{"formula": "ZrSe3", "case": "Sb substituting for Se (3-fold site) in a sheet, 16.7% Sb", "xc": "DFT (PBEsol)", "remark": "doubtful: the cells may differ in a second way, such as a distortion that only some of them made, so their differences needn't come from the stated change", "work function [eV]": 5.1}